O migration along the fcc Cu Σ11 (113)[1-10] symmetric tilt GB; RPBE (remark: the same calculation in r2SCAN missed its lab check); total activation energy for diffusion along [1-10] 0.59 eV; total activation energy for diffusion along [33-2] 0.74 eV; change in diffusion activation energy from bulk to boundary (direction of lowest activation energy) 0.13 eV; activation energy in the easiest direction minus the bulk value, plus the segregation energy -0.44 eV
copper diffusion in bulk face-centered cubic aluminum; GGA-PBEsol (remark: the same calculation in r2SCAN missed its lab check); activation energy of diffusion, E$_{a}$, with any defect formation energy included 1.34 eV